According to r2SCANh, Fe₇Ca₂O₁₁ (C2/m) has a formation enthalpy of -2.04 eV/atom.
According to r2SCAN, K₃BrCl₂(101̄2) (P3̄m1) has a specific surface energy of 0.14 J/m².
At the r2SCAN level, MoLi₃O₄ (P1̄) shows a formation enthalpy of -2.26 eV/atom.
At the GW (G₀W₀@r2SCAN) level, NaSi (C2/c) (start: r²SCAN) shows a calculated band gap E_g of 1.98 eV.